Simulation summary

At the r2SCAN+U level, monoclinic Ba7Ca2Mn3Cr2O20 (space group C2/m, #12) shows a shear modulus G of 47.5 GPa, a modulus of elasticity of 122 GPa, a Poisson ratio of 0.29, a volumetric mass density of 5.36 g/cm³, an inverse volume compressibility of 95.0 GPa and a universal anisotropy index A^U of 0.28. According to r2SCAN meta-GGA, monoclinic TiTa2O6 (space group C2/m, #12) has an AFM ordering temperature (TN) of 39 K, a magnetic ordering temperature in the mean-field approximation of 306 K, a Curie-Weiss temperature θCW of -293 K, a spin wave (SW) bandwidth WSW of 114 meV, a speed of the fastest magnons of 65 km s⁻¹ and a slowest magnon speed of 24 km s⁻¹. At the r2SCAN+U+rVV10 level, monoclinic KScCrBr6 (space group C2/c, #15) shows a mh at 4° to [100] of 17 m_0 and a mh* along b of 26 m_0. According to r2SCAN+rVV10, monoclinic Tl3UNp2Te6 (space group C2/m, #12) has a formation energy per atom of -0.96 eV per atom. According to r2SCAN shifted to the HSE06 gap, CaIn2TiO6 (space group R3) has a direct absorption edge (α = 1 μm⁻¹) of 4.43 eV, a calculated offset of the absorption onset above the band gap of 0.12 eV, a direct absorption edge (α = 10 μm⁻¹) of 4.76 eV, a linear absorption coefficient (direct transitions, 589 nm) of 0.00 per μm and a theoretical maximum power conversion efficiency of a 0.5 μm thick solar cell from direct absorption of 0.0 %. According to r2SCAN meta-GGA, monoclinic Rb2AgBiF6 (space group P21/c, #14) has a number of 4p electrons per rubidium atom in filled states of 6.0, a normalized first moment of the occupied Rb 4p projected density of states about the VBM of -9.88 eV, a number of 4d electrons per silver atom in filled states of 9.9, a normalized first moment of the occupied Ag 4d projected density of states about the VBM of -1.18 eV, a number of 6s electrons per bismuth atom in filled states of 1.8 and a normalized first moment of the occupied Bi 6s projected density of states about the VBM of -8.61 eV. At the r2SCAN meta-GGA level, orthorhombic NaPF6·H2O (space group Pnna, #52) shows an electron density-of-states effective mass of 0.62 m_0, an electron effective density of states (Nc) at 300 K of 1.2e+19 cm⁻³, a ΔE to next CB of 1.20 eV, a hole effective mass mp* of 25 m_0, an effective hole mass for density of states calculations of 17 m_0 and an effective density of states in the valence band at 300 K of 1.7e+21 cm⁻³. According to r2SCAN+rVV10, orthorhombic Np2OF8 (space group Immm, #71) has a formation energy per atom of -3.51 eV per atom. At the r2SCAN meta-GGA level, V2Fe2Co2GeSi (space group P-4m2) shows an EFG Vzz (Ge) of 0.23 ×10²¹ V/m², an asymmetry parameter of the electric field gradient at Ge of 0.00, a magnitude of CQ(Ge) of 1.11 MHz, a highest pure quadrupole resonance frequency of germanium of 0.184 MHz and an EFG Vzz (Si) of 0.02 ×10²¹ V/m². At the HSE06 hybrid DFT level, BaPt2As2 (space group C2/m) shows a calculated energy band gap of 0.05 eV. At the r2SCAN meta-GGA level, CoIr (space group P-6m2) shows a shortest Co–Ir distance of 2.60 Å. According to r2SCAN meta-GGA, orthorhombic Sc2AgGa3 (space group Pmm2, #25) has an inverse volume compressibility of 89.2 GPa. According to r2SCAN+U, triclinic Mn3OF8 (space group P-1, #2) has a net spin moment of 0.92 μ_B/atom. According to r2SCAN meta-GGA, Ca4Ag2N (space group I41/amd) has a N(EF) of 0.59 per eV per atom. According to r2SCAN meta-GGA, tetragonal LaNi2GaSi (space group P4/nmm, #129) has a resistivity × MFP, worst axis of 20.6 ×10⁻¹⁶ Ω m². According to r2SCAN meta-GGA, Pd4Pt (space group R-3m) has a resistivity × MFP, worst axis of 6.78 ×10⁻¹⁶ Ω m² and a spin polarization P of the electric current of -9 %.